## CoPt₅Fe₂ (I4/mmm)
DFT-PBEsol results
enthalpy of formation: -0.16 eV/atom

## Be₂CdHgSe₄ (I4̄)
DFT (r2SCAN) results
enthalpy of formation: -0.70 eV/atom

## TlMgBiBr₆ (P312)
DFT-PBEsol results
enthalpy of formation: -1.15 eV/atom

## CdZn4Se4Te (R3m)
SOGGA results
enthalpy of formation: -0.51 eV/atom

## Sr₂BiTaO₆ (R3̄)
SevenNet-0 (machine-learned potential) results
enthalpy of formation: -2.58 eV/atom

## Cu₂In₂SO₃ (Cm)
optB86b-vdW results
remark: doubtful: it includes the strain energy of another functional's geometry
enthalpy of formation: -1.01 eV/atom

## Rh₂PtAl (P4/mmm)
r2SCAN+SOC results
enthalpy of formation: -0.58 eV/atom

## In₄PAs₂Sb (I4̄)
PET-OMAD-S (machine-learned potential) results
enthalpy of formation: -0.15 eV/atom

## InAlBP3 (P3m1)
MS0 results
enthalpy of formation: -0.17 eV/atom

## MgPbCdSnTe4 (P2/m)
SCAN results
enthalpy of formation: -0.44 eV/atom

## Ag₂CuAl (P4mm)
r2SCAN+SOC results
remark: doubtful: it includes the strain energy of another functional's geometry
enthalpy of formation: -0.06 eV/atom

## CdMg₂SeTe₂ (C222)
DFT-PBEsol results
enthalpy of formation: -0.71 eV/atom

## Na₃InCl₆ (R3̄)
PET-OMAD-S (machine-learned potential) results
enthalpy of formation: -1.56 eV/atom

## Al₇N₂P₅ (R3m)
optB88-vdW results
remark: doubtful: it includes the strain energy of another functional's geometry
enthalpy of formation: -0.75 eV/atom

## NiRh₂ (I4/mmm)
hybrid DFT (HSE06) results
enthalpy of formation: 0.11 eV/atom

## HfTaV₄ (F4̄3m)
PET-OMat-S (machine-learned potential) results
enthalpy of formation: -0.04 eV/atom

## CaMg₅P₄ (P3̄m1)
MS1 results
enthalpy of formation: -0.89 eV/atom

## Sr2CdO3 (Immm)
DFT-PBEsol results
enthalpy of formation: -2.13 eV/atom

## SrHfNiAs₂ (I4̄m2)
DFT (r2SCAN) results
enthalpy of formation: -0.99 eV/atom

## In₃AlNAs₃ (Cm)
optB88-vdW results
remark: doubtful: it includes the strain energy of another functional's geometry
enthalpy of formation: -0.19 eV/atom

## CdBe3Te4 (Pmm2)
PET-OMat-S (machine-learned potential) results
enthalpy of formation: -0.36 eV/atom

## Pb₃CdSe₃Te (R3m)
r2SCAN+rVV10 results
enthalpy of formation: -0.61 eV/atom

## Hf₅Cd (P4/mmm)
DFT (r2SCAN) results
enthalpy of formation: 0.00 eV/atom

## InGaAlPTe₃ (Cm)
hybrid DFT (HSE06) results
enthalpy of formation: -0.45 eV/atom